Calculated properties

chalcopyrite-type CuPN$_{2}$ by DD-r2SCANH with spin-orbit coupling → calculated electronic band gap 3.60 eV